DFT results

A neutral Ba interstitial in Ba3NiN2O [P4/mmm] (28-atom cell, from the pure elements) was studied in r²SCAN+rVV10, where its formation energy equals 3.44 eV.